compound, symmetry, system, functional, remark, result
otherwise H-covered Si(001)-2×1, -, "band of the antisymmetric Si-H stretch of SiH3 bonded to Ge (2 modes per cell) at the reacting site after the step SiH3Cl(g) → SiH3* + Cl* (at the two atoms of one dimer (bare Ge and bare Ge)), 2.4 nm² cell", r²SCAN+rVV10, the product may have lower forms, intensity-weighted band centre (harmonic) 2221 1/cm; band position with Morse anharmonic correction 2144 1/cm; harmonic frequency with H replaced by D 1605 1/cm
monoclinic hafnia, No. 14, "carbon–carbon complex (C_O–C_O), charge -1, at a 4-fold site of O and a 3-fold site of O, C1 symmetry, local vibrational mode: the only one, mainly a stretch of C-C", r²SCAN, "its lab check passed, but had no case like this", wave number within the harmonic approximation 1074 1/cm; harmonic frequency with both ¹²C atoms of the defect replaced by ¹³C 1032 1/cm
hydroxylated α-Al2O3(0001) surface with 15.3 bridging OH groups per nm², -, "band of the bend of OH bonded to two Al (the lower in wavenumber of 2 such; 5 modes per cell), computational cell 1.4 nm² in area", r²SCAN+rVV10, such values missed their lab check in r2SCAN+rVV10, intensity-weighted band centre (harmonic) 726 1/cm; harmonic frequency with H replaced by D 603 1/cm
bixbyite yttria, -, "substitutional silicon on the yttrium site (Si_Y), charge -1, C1 symmetry, local vibrational mode: the highest of 3", HSE06 at r²SCAN's lattice, "its lab check passed, but had no case like this", wave number within the harmonic approximation 762 1/cm
β-silicon nitride, -, "germanium–hydrogen complex (Ge_Si–H_i), charge -1, Cs symmetry, local vibrational mode: the 2nd highest of 2, a bend or wag of H across its bond to N", r²SCAN, may lie within the host's longitudinal optical band, wave number within the harmonic approximation 1174 1/cm; harmonic frequency ω with nitrogen-15 substituted for one nitrogen-14 atom at a distance of 1.01 Å from the defect's hydrogen 1159 1/cm
"SiC(11-20) (4H polytype, otherwise H-capped)", -, "band of the rock of SiH3 bonded to C (mixed with the motion of the slab's own bonds; the lower in wavenumber of 2 such; one mode per cell) at the reacting site after the step SiH4(g) → SiH3* + H* (at two bonded surface atoms (bare Si and bare C)), computational cell 1.1 nm² in area", r²SCAN+rVV10, "the product may have lower forms; less sure, as it couples to atoms that were held", wave number (harmonic) 604 1/cm
alpha-cristobalite SiO2 (101) surface carrying 4.9 × 10¹⁴ NH2/cm², -, "band of the symmetric N-H stretch of weakly hydrogen-bonded NH2 bonded to Si (the lower in wavenumber of 2 such; 4 modes per cell) at the reacting site before the step N-H* + HfCl4 → N-HfCl3* + HCl, computational cell 1.6 nm² in area", rev-vdW-DF2, such values missed their lab check in r2SCAN+rVV10; one of several forms of this termination, intensity-weighted band centre (harmonic) 3306 1/cm
"Si0.5Ge0.5(100)-(2×1), with one H on each dimer atom", -, "band of the bend of GeH bonded to Ge and two Si (mixed with the bend of GeH bonded to three Si; 2 modes per cell) at the reacting site before the step Si-H* + MoO2Cl2 → Si-MoO2Cl* + HCl, 1.2 nm² cell", r²SCAN+rVV10, one random arrangement of the alloy, intensity-weighted band centre (harmonic) 565 1/cm; harmonic frequency with H replaced by D 403 1/cm
wurtzite GaN, P63mc, "Mg on Ga's site next to interstitial H, charge 0, Cs symmetry, local vibrational mode: the 2nd highest of 4, a bend or wag of H across its bond to N", r²SCAN, -, wave number within the harmonic approximation 1019 1/cm
2H-molybdenum disulphide, No. 194, "carbon–hydrogen complex (C_S–H_i), 2H polytype, at the measured lattice, charge -1, C3v symmetry, local vibrational mode: the 3rd highest of 5", r²SCAN, -, wave number within the harmonic approximation 627 1/cm; harmonic frequency with the defect's H replaced by D 605 1/cm; harmonic wavenumber ν̃ with the defect's carbon-12 atom replaced by carbon-13 607 1/cm
gaseous GaH(OH)⁻, -, "singlet, anion of: hydrido(hydroxo)gallium", ωB97X-D3(BJ), -, "ω_harm (mode 1 of 6, numbered by increasing wavenumber) 502 1/cm; ω_harm (mode 2 of 6, numbered by increasing wavenumber) 506 1/cm; ω_harm (mode 3 of 6, numbered by increasing wavenumber) 569 1/cm; ω_harm (mode 4 of 6, numbered by increasing wavenumber) 802 1/cm; ω_harm (mode 5 of 6, numbered by increasing wavenumber) 1205 1/cm; ω_harm (mode 6 of 6, numbered by increasing wavenumber) 3897 1/cm"
wurtzite AlN, P63mc, "Ti on Al's site next to interstitial H, charge 0, Cs symmetry, local vibrational mode: the 3rd highest of 3", HSE06 at r²SCAN's lattice, -, wave number within the harmonic approximation 1251 1/cm
InGaZnO4 (IGZO), No. 10, "nitrogen–nitrogen complex (N_O–N_O), Ga and Zn ordered in rows, charge +2, C1 symmetry, local vibrational mode: the only one, mainly a stretch of N-N", PBEsol at r²SCAN's lattice, "its lab check passed, but had no case like this; the ground state's spin is unsure", wave number within the harmonic approximation 1341 1/cm
monoclinic zirconium dioxide, No. 14, "substitutional silicon on the zirconium site (Si_Zr), charge 0, C1 symmetry, local vibrational mode: the 3rd highest of 3", RPBE at r²SCAN's lattice, "its lab check passed, but had no case like this; the structure may be metastable in r2SCAN; may lie within the host's longitudinal optical band", wave number within the harmonic approximation 799 1/cm
H-covered Ge(001)-2×1, -, "band of the bend of GeH bonded to two Ge (mixed with the bend of H bonded to two Ge; the lower in wavenumber of 2 such; one mode per cell) at the reacting site after the step H* + H* → H2(g) (with both atoms from the first of two neighbouring top atoms that aren't dimerised (GeH-H and GeH-H); each site atom also has an outer H), 2.6 nm² cell", GGA-PBEsol, the product may have lower forms, wave number (harmonic) 347 1/cm
InP (indium(III) phosphide), -, "cadmium–oxygen complex (Cd_In–O_P), charge 0, C3v symmetry, local vibrational mode: the highest of 2, 2-fold degenerate", PBEsol at r²SCAN's lattice, the structure may be metastable in r2SCAN, vibrational wavenumber in the harmonic approximation using a cell with 64 sites and a single k point 384 1/cm
gaseous ReS3⁻, -, "singlet, anion of: rhenium trisulfide", ωB97X-D3(BJ), -, "ω_harm (mode 1 of 6, numbered by increasing wavenumber) 99 1/cm; ω_harm (mode 2 of 6, numbered by increasing wavenumber) 162 1/cm; ω_harm (mode 3 of 6, numbered by increasing wavenumber) 162 1/cm; ω_harm (mode 4 of 6, numbered by increasing wavenumber) 550 1/cm; ω_harm (mode 5 of 6, numbered by increasing wavenumber) 558 1/cm; ω_harm (mode 6 of 6, numbered by increasing wavenumber) 558 1/cm"